Simulation summary

Within r2SCAN meta-GGA, Pt3 Ru1 Si4 U2 (P-4m2) is found to have an electrons per atom (filled shells, U 6d) of 2.7, a band centre from the Fermi level (filled shells, U 6d) of -3.34 eV, an electrons per atom (filled shells, U 5f) of 2.9, a band centre from the Fermi level (filled shells, U 5f) of -0.68 eV, an electrons per atom (filled shells, Ru 4d) of 7.4 and a band centre from the Fermi level (filled shells, Ru 4d) of -2.76 eV.

Cu8Zn2Si (C2/m) was studied in r2SCAN meta-GGA, where its width of hyperbolic range equals 0.00 eV and its mean interband ε2 from 800 to 2500 nm equals 36.

Ag1 Ca2 F8 Zn1 (P-1) was studied in r2SCAN meta-GGA, where its magnetisation equals 0.074 T.

Al2 Ca1 Zn3 (Cmcm) was studied in r2SCAN meta-GGA, where its colour CIELAB (L*) equals 87, its colour CIELAB (a*) equals -1, its colour CIELAB (b*) equals -2 and its colour CIELAB (C*) equals 2.

Within r2SCAN+rVV10, BaSr2Po3 (P-3m1) is found to have a volume of 41.5 Å³/atom.

Within r2SCAN meta-GGA, In5 Pd1 (Pmma) is found to have a mean Bader basin volume (Pd) of 21.0 Å³ and a mean Bader basin volume (In) of 24.0 Å³.

Within r2SCAN meta-GGA, Ag2 F8 Pd1 (C2/m) is found to have an electrons per atom (filled shells, Ag 4d) of 9.3, a band centre from the valence band top (filled shells, Ag 4d) of -2.35 eV, an electrons per atom (filled shells, Pd 4d) of 7.6, a band centre from the valence band top (filled shells, Pd 4d) of -3.75 eV, an electrons per atom (filled shells, F 2p) of 5.6 and a band centre from the valence band top (filled shells, F 2p) of -3.25 eV.

Within r2SCAN meta-GGA, Ca3 In1 Zn3 (C2/m) is found to have an interband ε2 (0.5 eV) of 94, an interband ε2 (0.75 eV) of 52, an interband ε2 (1 eV) of 32, an interband ε2 (1.25 eV) of 25, an interband ε2 (1.5 eV) of 19 and an interband ε2 (2 eV) of 10.